Simulation summary

With PBE0-D3(BJ)/SMD//B3LYP-D4, we obtain for the aqueous oxidation of the Si-Si bond of SiH-Si across the dimer of a nine-atom cage cut from Si(100) and capped with H (a cluster model of silicon) by peracetic acid (single-step oxidation in 1 M etchant, 3 extra water molecules treated explicitly) (remark: this method missed its lab check; the change with temperature is unreliable) a log10 of the Eyring rate constant per bond (s⁻¹) at 80 °C and 1 M etchant of -3.5.
With DFT-HSE06, we obtain for Ga on Al's site in alpha-Al2O3 [R-3c] (in its lowest form at each charge) (remark: not checked against measurements) an Ω_rel for q = +1 with EF at the valence-band maximum of 4.5 Å³ and a V_rel (q = +1, EF = CBM) of 12.7 Å³.
Calculations on the reaction CH3C(O)N* + O* → CH2C(O)N* + OH* on Cu(111) with r²SCAN+rVV10//rev-vdW-DF2 (remark: not checked against measurements) yield a reaction energy at infinite separation of the adsorbed species of 0.58 eV.
With r²SCAN+rVV10, we obtain for In-doped wurtzite AlN with In on 8.33% of cation sites ((0001) epitaxial film, 0% biaxial strain, alloy modeled by one Al44In4N48 SQS) a volume per cation site of 21.48 Å³, a c/a axial ratio of 1.605, an average internal cell parameter u, in units of c of 0.3812 and an average in-plane normal stress, (σ1 + σ2)/2, tension positive of 0.0 GPa.
Calculations on an O atom (of a hydroxyl; neighbours Zn at 2.00 Å (which has 4 O), Zn at 2.07 Å (4 O), In at 2.22 Å (5 O); H at 0.983 Å; 0.98 Å from the defect) at an O vacancy holding two H (charge +2; as one H on metal and a hydroxyl; the missing O was bonded to 1 In and 3 Zn; nearest metals Zn at 1.9 Å, Zn at 2.2 Å, In at 2.3 Å, Zn at 2.8 Å and Zn at 3.1 Å) in amorphous In-Zn oxide (In:Zn = 1:5) with HSE06 ΔSCF on r²SCAN geometries (remark: a learned potential made the glass; without the cell's charged background, about 0.2 eV higher per unit of positive charge) yield a core-electron binding energy shift ΔCEBE of O 1s from the O mean in the defect-free film of 2.15 eV.
Calculations on Ga on In's site next to interstitial H in bixbyite In2O3 [Ia-3] (charge +1, on the In site with 6 O at 2.13 to 2.23 Å, atom: Ga with 5 O at 1.89 to 2.09 Å, part of the defect) with PBEsol ΔSCF on r²SCAN geometries (remark: such values missed their lab check, which had only other elements) yield a Ga 2p core-level shift with respect to Ga_In in the 0 charge state of 0.54 eV.
With ωB97X-D3(BJ), we obtain for gaseous Rh(C2H4)(CO)⁻ (singlet, anion of: carbonyl(ethylene)rhodium) a shortest center-to-ligand Rh-C distance of 1.816 Å, a longest centre–ligand distance r_max(Rh–C) of 2.137 Å and a C-Rh-C2H4 angle of 132 degrees.
With r²SCAN+rVV10, we obtain for Te_Se defect in a free-standing 2H-WSe2 monolayer (remark: a lower bound, as the guest's own compounds aren't counted; not checked against measurements) a neutral-state formation energy at W-rich chemical potentials, with solid tellurium as the Te source of 0.07 eV and a neutral-state formation energy at Se-rich chemical potentials, with solid tellurium as the Te source of 0.88 eV.
Calculations on an ordered monolayer of the carboxylic acid C13H10O2 (R-COOH → RCOO* + H*, R = biphenyl-4-yl, H* on a surface anion) on TiO2 (anatase, (101) surface, no adsorbates) (coverage 3.45 molecules nm⁻², 2 per surface cell) with BEEF-vdW on rev-vdW-DF2 geometries (remark: this kind of calculation missed its lab check; such changes were mostly too negative; protons moved, so the layer isn't quite the equation's product) yield a coating-induced work function change Δφ from the vacuum level shift under flat-band conditions of -1.76 eV.
With DLPNO-CCSD(T)/CBS//B3LYP-D4 plus ωB97M-V/SMD solvation, we obtain for water-induced Si–Si bond scission in the SiH(SiH3)2-SiH3 cluster model of silicon in aqueous solution (pure water, 3 explicit water molecules added, direct reaction, no adduct formed) (remark: this method missed its lab check; the change with temperature is unreliable) a log10 of the Eyring rate constant per bond (s⁻¹) in pure water at 80 °C of -11.5 and a log10 of the Eyring rate constant per bond (s⁻¹) in pure water at 160 °C of -8.4.
Calculations on Rh(PF3) adsorbed on the Rh(211) surface with RPBE//rev-vdW-DF2 (remark: the same calculation in rev-vdW-DF2 missed its lab check; some starts fell apart, so it may be short-lived) yield a ΔEf [Rh(s), HF(g), PH3(g), H2(g) reference] of -1.95 eV.
Calculations on the aqueous cleavage of the Hf-O bond of Hf(OH)3-OTi(OH)3 (a cluster model of doped or mixed HfO2) by F⁻ (3 additional explicit water molecules, 1 M etchant, pathway in which the metal first binds the incoming group) with ωB97M-V/C-PCM//B3LYP-D4 (remark: this method missed its lab check; includes the metal's uptake of water; the metal may hold too few waters; forms with a further bridge, which can be much lower, were left out) yield a relative free energy of the product complex (PC) at 25 °C, with the sum of the isolated reactants set to zero of -84.0 kJ mol⁻¹.
Calculations on B on Si's site next to interstitial Cr in diamond cubic Si [Fd-3m] (charge 0, spin 5/2, about C3v symmetry, nucleus: Cr with 1 B at 2.25 Å and 9 Si at 2.47 to 2.79 Å, part of the defect and with the most spin) with PBEsol on HSE06 geometries yield a N↑ − N↓ in the atom's Voronoi cell of 3.103 electrons.
With r²SCAN+rVV10//rev-vdW-DF2, we obtain for Ru(C5H7O2)(CO)2 adsorbed on ruthenium (10-11) (acac: acetylacetonate) (remark: the same calculation in rev-vdW-DF2 missed its lab check) a ΔEf [Ru(s), CH4(g), H2O(g), H2(g) reference] of 6.22 eV.
Calculations on a Zn atom (bonded to 4 O; to 5 O without the defect; 3.68 Å from the defect) at an O vacancy (charge +2; the missing O was bonded to 3 In and 1 Zn; nearest metals In at 2.2 Å, In at 2.4 Å, Zn at 2.5 Å, In at 2.5 Å and Zn at 3.1 Å) in amorphous InGaZnO4 with LAK on r²SCAN geometries (remark: such values missed their lab check; a learned potential made the glass) yield a QCC C_Q for Zn-67 of 39.5 MHz.
Calculations on In replacing Hf (In_Hf) in ordered Hf0.5Zr0.5O2 [P2_1, No. 4] (chemically ordered alloy, growth conditions giving the lowest formation energy, Δμ(In) = -2.98 eV, Δμ(Hf) = -9.21 eV with respect to elemental In and Hf) with r²SCAN with HSE06 band edges (remark: not checked against measurements) yield a formation energy (charge +1, Fermi level at VBM) of 1.16 eV, a formation energy (charge -1, Fermi level at VBM) of 2.77 eV and an E_form (EF at midgap) of -0.08 eV.
Calculations on Nb replacing Hf (Nb_Hf) in monoclinic hafnium oxide (Δμi = 0 for all elements, relative to the elemental phases) with rev-vdW-DF2 with HSE06 band edges (remark: not checked against measurements) yield an E_form (EF at midgap) of 2.33 eV and a most stable charge state with the Fermi level at midgap of 1 e.
With ωB97M-V/SMD//B3LYP-D4, we obtain for the second transition state in the aqueous cleavage of the Ge-Ge bond of GeH(GeH3)F-GeH3 (a cluster model of germanium) by HF (3 further explicit waters, etchant at 1 mol/L, associative path; at this point: Ge-Ge breaks) a bond order (Wiberg) of the Ge–Ge linkage to the departing fragment of 0.14, an IAO atomic charge at the Ge centre of 1.09 e and an IAO charge on the leaving Ge of -0.33 e.
Calculations on gaseous In3(C2H6Sb)3(Me)6 (C2H6Sb has SMILES [CH3][Sb-][CH3]) (from the crystal with space group P21/c, 4 formula units per primitive cell) with rev-vdW-DF2 yield a dipole moment magnitude of 0.40 D, a smallest harmonic vibrational wavenumber ν̃_min of 7 cm^-1, a d_avg(In–C) of 2.191 Å and a d_avg(In–Sb) of 2.906 Å.
With DFT-PBEsol, we obtain for anatase TiO2 with 2 N for O and 1 O vacancy in 16 formula units (lowest arrangement found, stress-free, space group Pm, the ideal anatase cell's axes a ≤ b, single domain at 0 K and fixed strain) (remark: the same calculation in r2SCAN+rVV10 missed its lab check) an effective dielectric constant along the b axis over a ±1 MV/cm field range of 57.7, a change in b-axis polarization from 0 to 1 MV/cm, for the stiffer sign of the field of 5.01 μC/cm2, a stored energy density at 1 MV/cm along the b axis for the stiffer field polarity of 2.49 J/cm³, an electric-field-induced polarisation under 1 MV/cm in the more polarisable sense of the b axis of 5.02 μC/cm2 and an energy storage density at 1 MV/cm along b, in the softer direction of 2.50 J/cm³.
Calculations on the perovskite compound SrZrO3 ((110) film, 0% epitaxial strain, P-1 structure) with HSE06 on r²SCAN+rVV10 geometries (remark: not checked against measurements) yield a theoretical bandgap of 5.3 eV.
Calculations on the fcc Cu(111) / Pd3Si-terminated Fe2P-type Pd2Si(0001) junction (layers listed bottom to top, 7:1 commensurate supercell, up to 1.7% strain, close-packed directions misaligned by 10° between successive crystals) with r²SCAN + Landauer transport (remark: this method missed its lab check on sharp joins of pure metals; an idealized interface) yield a specific resistance of 2.01 fΩ m², a mean probability of electron backscattering into the lower Cu for incidence from that side of 74.4 %, a mean electron reflection probability, upper Pd2Si side of 41.1 % and a conductance per area from the Landauer formula of 0.2873 ×10¹⁵ S/m².
Calculations on the gas-phase dissociation nBuNH2⁺ → CH3CH2CH2CH2NH⁺ (rearranged) + H (parent molecule: butylamine) with ωB97M-V//ωB97X-D3(BJ) (remark: not checked against measurements) yield a dissociation energy at 0 K of 0.75 eV.
With PBE0-D3(BJ)//ωB97X-D3(BJ), we obtain for the gas-phase dissociative electron attachment e⁻ + ZnMe(OH) → Zn(OH) + CH3⁻ (remark: not checked against measurements) a thermochemical threshold at 0 K of 3.21 eV.
Calculations on the gas-phase dissociative ionization e⁻ + SiH2(NSi2H6) → SiH2 + NSi2H6⁺ (rearranged) + 2 e⁻ with ωB97M-V//ωB97X-D3(BJ) (remark: not checked against measurements) yield a thermochemical threshold at 0 K of 9.33 eV.
Calculations on gaseous Ga(acac) (name: (acetylacetonato)gallium) with B2GP-PLYP-D3(BJ)//ωB97X-D3(BJ) (remark: not checked against measurements) yield a vertical ionisation energy (VIE) of 8.53 eV, an adiabatic IE of 7.85 eV, an adiabatic electron affinity (AEA) of 0.16 eV and a vertical detachment energy (VDE) of the anion of 0.48 eV.
With transition-state theory on r²SCAN+rVV10, we obtain for MoOF4 adsorbed on bare W(110) (1.13 nm² cell, gas at 10 Pa) (remark: the adsorbed molecule has a nearly broken bond) a log10 of the equilibrium fractional coverage by the intact molecule at 250 °C, ignoring reactions of 0.0.
Calculations on La replacing Si (La_Si) in hafnium silicate [I4_1/amd, No. 141] with r²SCAN with HSE06 band edges (remark: a further charge may be stable; this method missed its lab check) yield a most positive stable charge state of 3 e and a lowest value of q among the stable charge states of -1 e.
Calculations on an m-ZrO2 (001) slab in vacuum (P21/c, 6 cation layers) (NH3 adsorbed on both faces, 1 per 27 Å² on each) with one-shot HSE06 on r²SCAN+rVV10 orbitals and geometries (remark: this method missed its lab check; sensitive to the arrangement of H; the k-mesh can miss a band edge) yield an ionization energy from the bulk VBM averaged over both surfaces of 7.24 eV.
With r²SCAN+rVV10, we obtain for cerium-doped ZrO2 in the polar Pca2_1 phase, Ce on 12.5% of cation sites ((111) epitaxial film, +2% biaxial strain, alloy modeled by one Zr28Ce4O64 SQS) a volume per cation site of 35.66 Å³, a mean displacement of the anions along the polar axis from the cubic fluorite positions of 0.239 Å and an average in-plane normal stress, (σ1 + σ2)/2, tension positive of 6.0 GPa.
With ωB97X-D3(BJ), we obtain for gaseous Sn(OH)(acac) (name: (acetylacetonato)(hydroxo)tin) a ZPE of 3.429 eV.
Calculations on Ge-Si bond breaking by HF(aq) in SiGe modeled as a Ge(GeH3)(SiH3)(OH)-SiH3 cluster (extra explicit H2O: 3, etchant: 1 mol/L, pathway: direct, no adduct) with ωB97M-V/SMD//B3LYP-D4 (remark: this method missed its lab check; the change with temperature is unreliable; ωB97M-V's barriers for Ge and SiGe are far above those from measured etch rates) yield a Gibbs free energy of activation ΔG‡ at 80 °C for the greatest climb from the reactants or any previously reached minimum of 164.0 kJ mol⁻¹ and a log10 of the Eyring rate constant per bond (s⁻¹) at 80 °C and 1 M etchant of -11.4.